DFT results

Calculations on Zn on Si's site in 3C-SiC (F-43m) (net spin 1 μB at charge -1 and 0 μB at charge -2) with DD-r²SCAN + one-dimensional multiphonon theory with HSE06 coupling (remark: from an extrapolated curve; other routes probably dominate; such values missed their lab check badly, and real capture can be far faster) yield a direct multiphonon capture cross-section at 300 K (hole capture at charge -2) of 7.4e-19 cm².

With r²SCAN+rVV10, we obtain for the short-circuited Ni/PbZr₀.₅Ti₀.₅O₃/Ni heterostructure (tetragonal P4mm film, all layers (001)-oriented) (16 cation planes thick, ending in (Zr,Ti)O2 below and PbO above, ordered alloy, fcc Ni strained to fit the film, single domain, polarized away from the top interface, at the interface that the polarization points away from) (remark: not checked against measurements; an interface reacted) a distance from the film's outermost cations to the electrode's first plane of 2.41 Å, a buckling of the electrode's first plane of 0.25 Å, a Bader charge of the nearer half of the electrode of 2.67 e/nm², a mean magnetic moment in the electrode's first plane of 0.74 μB, a mean Bader charge of the film's outermost O of -1.18 e and a greatest height of the film's O beyond its outermost cations of 1.42 Å.